At the rev-vdW-DF2 level, Zn in place of one Si atom 4.5 Å below the Si-terminated hexagonal MoSi2(10-11) surface (remark: this method missed its lab check on pure metals) shows a formation energy of substitutional Zn on the Si site (referenced to the elemental solids) of 0.88 eV.